Simulation summary

CmO2 (space group Fm-3m), N substituting for O, 1 in 16 by PBEsol → cell length a 5.355 Å, mean dopant–neighbour distance over the 4 closest atoms 2.317 Å, change in cell volume per atom -0.153 %
rhombohedral Al$_5$P$_2$AsSb$_2$ (space group No. 160) by HSE06 → calculated min. direct gap 1.167 eV
hexagonal Ti$_2$Ir$_3$Rh$_3$ (space group No. 187), neutral titanium vacancy (site 1 of 2), 24-site supercell, all Δμ = 0 relative to the elemental phases by PBEsol → formation enthalpy 4.74 eV
SrScCuSeTe2 (space group Cmcm), (110) surface, 7.9 Å film by rev-vdW-DF2 → calculated VBM–CBM gap 1.05 eV
hexagonal MnFe$_6$Ge$_6$ (space group No. 191) by PBEsol → formation energy per atom -0.16 eV atom⁻¹
trigonal Mg$_3$IrCu$_2$(10$\bar{1}$0) surface (space group No. 164), 7.6 Å thick layer by TM → E$_{vac}$ − E$_F$ 3.46 eV
NiAs-type AlAs (space group No. 194) by MACE-MPA-0 (machine-learned potential) → K$_0$ 81 GPa [experimental value: bulk modulus = 73 GPa (NiAs type, high-pressure phase, extrapolated to zero pressure, EDXD)]
orthorhombic CaLaSi$_2$ (space group No. 63) by optB86b-vdW (remark: doubtful: it includes the strain energy of another functional's geometry) → formation energy per atom -0.67 eV atom⁻¹
monoclinic CuAgCdI$_4$ (space group No. 5) by GFN1-xTB (tight binding) → m$_e$* 0.43 mₑ
Rh3Ga (space group Pmmn), (100) surface, 8.7 Å film by r2SCAN+SOC → E$_{vac}$ − E$_F$ 4.82 eV
Sc$_3$RhCu$_2$, (10$\bar{1}$0)-oriented film, roughly 8 Å in thickness, corresponding to a {211} face of the cubic parent by PBEsol → E$_{vac}$ − E$_F$ 3.47 eV
tetragonal CoPtNi$_2$ (space group No. 139) by PBEsol (remark: without LO-TO splitting) → highest-frequency Γ mode without LO–TO splitting 253 cm⁻¹
SrMgGe (space group Pnma), (100) surface, 15.5 Å film by SevenNet-0+D3(BJ) (machine-learned potential) → specific surface energy 0.96 J m-2
trigonal Co$_2$Ni$_7$(11$\bar{2}$0) surface (space group No. 162), 8.5 Å thick layer by LDA → net magnetization 0.88 Bohr magnetons per atom
orthorhombic CaAuZn$_2$(001) surface (space group No. 63), 10.2 Å thick layer by HSE06 → calculated VBM–CBM gap 0.00 eV
macedonite (PbTiO$_3$) by LDA+U → calculated VBM–CBM gap 2.26 eV
tetragonal Ti$_5$In$_{11}$ (space group No. 99), zinc dopant on an indium site (site 6 of 7), on 1 of 22 sublattice sites by r2SCAN+SOC → density of states N(E) averaged over approximately E$_F$ ± 0.4 eV 0.510 states/eV per atom
monoclinic LaPdCuSn$_2$ (space group No. 11) by PBEsol → K$_0$ 95 GPa
rhombohedral Ca$_2$Pd$_3$Au (space group No. 166), neutral calcium vacancy, 24-site supercell, all Δμ = 0 relative to the elemental phases by rMS-RPBEl → formation enthalpy 1.84 eV
Ti3Ga, (111) film, about 9 Å thick, with Zn for the outermost Ga by r²SCAN (remark: doubtful) → E$_{vac}$ − E$_F$ 4.41 eV
rhombohedral SrNiCuGa (space group No. 160) by BEEF-vdW → density of states N(E) averaged over approximately E$_F$ ± 0.4 eV 0.557 states/eV per atom
MoRh2Al (space group P4/mmm) by HSE06 (remark: doubtful: it includes the strain energy of another functional's geometry) → formation energy per atom -0.77 eV atom⁻¹
Sr4MgZnSb3As (space group Cm) by r²SCAN → orientationally averaged effective hole mass (harmonic average) 0.347 mₑ, energy relative to the composition-weighted average of Sr$_4$MgZnSb$_4$ and Sr$_4$MgZnAs$_4$ in their Cm forms -0.640 meV atom⁻¹
NbSn2Te2S2Se2 (space group Cm) by HSE06+D3(BJ) → calculated VBM–CBM gap 0.00 eV